DFT results

When the second transition state in the aqueous cleavage of the Si-N bond of SiF3-NHSiH3 (a cluster model of silicon nitride) by acetic acid (3 further explicit waters, etchant at 1 mol/L, associative path; at this point: H transfer) is calculated with B3LYP-D4/C-PCM, the Si-N distance (bond to the leaving group) is 1.713 Å and the magnitude of the imaginary frequency is 444 cm-1.
When the product complex that precedes separation into CH₃NHCH₂ and Si(OH)(OSiH₃)₃ in the vapor-phase HN(CH₃)₂ + Si(O)(OSiH₃)₃ reaction (doublet; second reactant: a molecular model of a non-bridging oxygen, which is an Si-O radical; surface modeled: silica) is calculated with PBE0-D3(BJ)//ωB97X-D3(BJ) (remark: not checked against measurements), the enthalpy at 298 K relative to the separated reactants is -163.4 kJ/mol.
When the gas-phase reaction WF6(PMe3) → WF6 + PMe3 is calculated with a collision-limit estimate on ωB97M-V//PBE0-D3(BJ) (remark: not checked against measurements), the log10 of an upper bound on the high-pressure rate constant in s⁻¹ (200 °C) is 11.0, the log10 of an upper bound on the high-pressure rate constant in s⁻¹ (300 °C) is 12.1 and the log10 of an upper bound on the high-pressure rate constant in s⁻¹ (400 °C) is 12.9.
We ran r²SCAN+rVV10 on the reaction Hf(OtBu)4 → C16H35HfO4* + H* (by C-H scission; Hf(OtBu)4 = tetrakis(tert-butoxo)hafnium) at a full inhibitor layer of ethanol (bound by EtOH → C2H5O* + ½ H2; 6.7 per nm²), less one molecule per cell, on bare W(110) (1.48 nm² cell) (remark: an unconfirmed saddle; the inhibitors move aside, over an unknown barrier; the reference layer relaxed to a lower form) and found that its reacting C-H distance at the transition state is 1.57 Å, its reacting H-W distance at the transition state is 1.83 Å and its reacting C-W distance at the transition state is 2.44 Å.
When the reaction IrCp(CO)2* → Ir(CO)2* + (Cp)* on Ir(111) is calculated with harmonic transition-state theory on r²SCAN+rVV10//rev-vdW-DF2 (remark: the same calculation in rev-vdW-DF2 missed its lab check on barriers), the log10 of the forward rate constant in s⁻¹ (200 °C) is 9.0, the log10 of the forward rate constant in s⁻¹ (300 °C) is 9.7, the log10 of the forward rate constant in s⁻¹ (400 °C) is 10.2, the log10 of the backward rate constant in s⁻¹ (300 °C, per site at unit coverages) is 6.9 and the log10 of the reaction probability per collision from the gas (300 °C) is 0.0.
When the reaction Si2H6(g) → Si2H5* + H* (dissociative adsorption) at the two atoms of one dimer (bare Si and bare Si) on clean strained Si(001)-(2×1), ε∥ = +1.5% (lateral cell area of 2.44 nm²) is calculated with RPBE//r²SCAN+rVV10 (remark: r2SCAN+rVV10 missed its lab check on barriers), the activation barrier (from the adsorbed state) is 0.16 eV, the transition-state energy (relative to the separated reactants) is 0.28 eV, the reverse barrier is 1.91 eV and the overall barrier (largest rise from any state to a later one) is 0.28 eV.
When the gas-phase dissociative electron attachment e⁻ + InMe2I → InMeI + CH3⁻ is calculated with ωB97M-V//ωB97X-D3(BJ) (remark: not checked against measurements), the thermochemical threshold energy at 0 K is 2.61 eV.
When an As dangling bond (backed by one As, one Ga and one In) near the interface of Al2O3 on As-terminated In0.5Ga0.5As(001) (1.4 Å into the In0.5Ga0.5As from interface 2, the lower As-terminated (001) face of In0.5Ga0.5As against Al2O3, total charge +1, reaction: As-H + H in a bond of the channel → bare As + H2) is calculated with HISS (remark: one path at one site in one model; the bonds that change differ from those named; an end point may not be fully relaxed; more than one step, with one saddle converged; not checked against measurements), the energy of the transition state relative to the neutral dangling bond alone, H2 in the gas and a hole at the valence edge of In0.5Ga0.5As is 1.30 eV.